First-principles data

As at the Se position (next to 3 Sb) in a sheet of GeSb2Se4 (+2.4% in-plane biaxial strain, 25% As doping) was studied in PBE+D2 (remark: doubtful), where its work function φ equals 5.7 eV.

Within r2SCAN meta-GGA, the (001) surface of MoAlB MAB phase (Cmcm, #63) (slab thickness = 4.6 Å) is found to have a work function φ of 4.4 eV.

The (100) surface of Li2AuNiO4 (I-4m2, #119) (slab thickness = 6.5 Å) was studied in DFT (PBE), where its work function φ equals 4.8 eV.

Within r2SCAN meta-GGA, the (001) surface of TiSi2-type TiGe2 (slab thickness = 13.2 Å) is found to have a work function φ of 4.2 eV.

Within DFT (PBEsol), a (111) film of Ag3In (about 10 Å thick, with Au for the outermost In) is found to have a work function φ of 4.8 eV.

Within DFT (PBE), the (11-20) surface of millerite (NiS) (slab thickness = 9.4 Å) is found to have a work function φ of 5.2 eV.

Within DFT (PBEsol), a (001)-cut slab of HfC (approximately 12 Å thick, with Zr on the outermost Hf sites) is found to have a work function φ of 4.0 eV.

Within r2SCAN meta-GGA, the (100) surface of TiVCo2Si2 (Pmn21, #31) (slab thickness = 3.6 Å) is found to have a work function φ of 4.6 eV.

Within DFT (PBEsol), the (11-20) surface of EuZn2PAs (P3m1) (6.1 Å film) is found to have a work function φ of 3.5 eV.

Within DFT (PBE), the (001) surface of TiPtSi (Pnma, #62) (slab thickness = 11.1 Å) is found to have a work function φ of 4.2 eV.

The (100) surface of WMo3N2 (Imm2) (4.2 Å film) was studied in DFT (PBEsol), where its work function φ equals 4.0 eV.

The (11-20) surface of AgCrSeTe (R3m, #160) (slab thickness = 5.6 Å) was studied in DFT-LDA, where its work function φ equals 5.1 eV.

The (010) surface of Ta4WTiC6 (C2/m, #12) (slab thickness = 9.4 Å) was studied in r²SCAN+rVV10, where its work function φ equals 4.0 eV.

Within r2SCAN meta-GGA, a (001)-cut slab of AuCu5 (approximately 13 Å thick, {111} in cubic notation) is found to have a work function φ of 4.8 eV.

The (110) surface of antifluorite Mg2Sn (Fm-3m, #225) (slab thickness = 7.1 Å) was studied in DFT (PBEsol), where its work function φ equals 4.2 eV.

Within DFT (PBEsol), the (001) surface of YbSi (Cmcm) (7.7 Å film) is found to have a work function φ of 3.6 eV.

A sheet of ScInSe3 (P3m1) (3 layers) was studied in DFT-LDA (remark: doubtful), where its work function φ equals 3.9 eV.

Within rev-vdW-DF2, a sheet of TaSnSe4 (P2/m) (1 layer) is found to have a work function φ of 5.5 eV.

The (100) surface of NiCu5 (C2/m, #12) (slab thickness = 11.4 Å) was studied in DFT (PBE), where its work function φ equals 4.5 eV.

Within DFT (PBE), the (010) surface of NbMo5 (Cmmm, #65) (slab thickness = 13.3 Å) is found to have a work function φ of 4.2 eV.

The (001) surface of IrCoSi2 (P21) (9.2 Å film) was studied in DFT (PBE), where its work function φ equals 4.6 eV.

The (001) surface of B20 FeSi (slab thickness = 8.9 Å) was studied in rev-vdW-DF2 (remark: doubtful), where its work function φ equals 4.8 eV.

The (0001) surface of Cu2Al3 (P-3m1, #164) (slab thickness = 5.0 Å) was studied in DFT (PBEsol), where its work function φ equals 4.3 eV.

A 2D sheet of ordered W0.5Mo0.5TeSe was studied in HSEsol (remark: doubtful: this k-mesh is coarse for a metal), where its work function φ equals 4.7 eV.